{"compound": "α-Al2O3", "space_group": "R-3c", "system": "C on O's site next to a vacancy of O, charge -1, spin 1/2, about C1 symmetry, nucleus: Al with 5 O at 1.89 to 2.08 Å and 1 C at 1.91 Å, 5.68 Å from the atom with the most spin", "method": "HSE06 hybrid DFT", "quadrupole coupling eQVzz/h of ²⁷Al [MHz]": -12.3, "field-gradient asymmetry η": 0.28, "net spin on the atom (in its Voronoi cell) [electrons]": 0.036, "net s spin on the atom (in its PAW sphere) [electrons]": 0.012, "net p spin on the atom (in its PAW sphere) [electrons]": 0.012, "net d spin on the atom (in its PAW sphere) [electrons]": 0.004}